DFT results

With r2SCAN+rVV10, we obtain for HfTl4S4 [P-1] a ΔH_f of -0.94 eV per atom.
Calculations on Au2TiWO6 [C2] with r2SCAN+U yield a ΔH_f of -1.79 eV per atom.
With r²SCAN, we obtain for TaIrO5 [Cc] a ΔH_f of -1.88 eV per atom.
With r²SCAN, we obtain for In3GeO6 [Cmc2_1] a ΔH_f of -1.67 eV per atom.
Calculations on CrO5P [Pnma] with r²SCAN yield a ΔH_f of -2.10 eV per atom.
Calculations on GaNi2CuSr2Te2O12 [P-1] with r2SCAN+U yield a ΔH_f of -1.77 eV per atom.
With r2SCAN+rVV10, we obtain for Sr2BiI [C2/c] a ΔH_f of -1.48 eV per atom.
With r2SCAN+rVV10, we obtain for MoW13Ta14O76Te [R3] a ΔH_f of -2.61 eV per atom.
With r²SCAN, we obtain for TmLuCl6 [C2/c] a ΔH_f of -2.60 eV per atom.
Calculations on CsLiZn12Al2 [Amm2] with r2SCAN+rVV10 yield a ΔH_f of -0.03 eV per atom.
With HSEsol, we obtain for CuAg4Na19Ge8Se28 [P1] a ΔH_f of -0.81 eV per atom.
Calculations on Sc2CoSbI2 [P3m1] (NSP calculation) with r2SCAN+rVV10 yield a ΔH_f of -0.92 eV per atom.
With r²SCAN, we obtain for Ti3AuN2 [P6_3/mmc] a ΔH_f of -1.46 eV per atom.
With r2SCAN+rVV10, we obtain for Na2ZnSiSe3S [P1] a ΔH_f of -0.98 eV per atom.
With r2SCAN+rVV10, we obtain for MgAl6TcSi16O40(O2)4 [P1] a ΔH_f of -2.79 eV per atom.
Calculations on Ti16Fe12CuCa3O48 [Cm] with r2SCAN+U yield a ΔH_f of -2.69 eV per atom.